Calculated properties

formula; system; method; remark; bond length F-Mo [Å]; shortest hydrogen-bond length from H to its acceptor (accepted from O) [Å]; height above the adsorbate-free surface's top heavy atom [Å]
am-Al2O3 with a surface OH concentration of 7.2 per nm²; "F atom (in F5Mo; bonded to Mo; accepting 2 H bonds from O) of reacted MoF6 (split into F5MoO (with O from the slab, with no bond to the surface) and F (on Al)), adsorption density 0.90 nm⁻²"; r2SCAN+rVV10; "one small patch, and a learned potential made the glass; the surface is metastable, as it has a lower form; includes a rearrangement of the slab; other products may be lower"; 2.11; 1.57; 0.2